Computed values

When the (11-20) facet of RuRbF6 [R-3m] (3.9 Å slab) is calculated with HSE06, the electron affinity is 5.7 eV. When the (11-20) facet of Ni2CoRu [R-3m] (3.8 Å slab) is calculated with PBEsol, the net magnetic moment is 0.9 μB/atom. When a film with its surfaces parallel to the (010) planes of MoW2Ta (slab thickness of about 11 Å, surface indexed in the ordered cell) is calculated with HSE06, the computed band gap is 0.0 eV. When neutral interstitial Cu (Cu_{i}) in BiAcK2Se4 [P2/m] (periodic cell with 32 atoms) is calculated with r2SCAN, the largest shift of a host atom is 0.257 Å.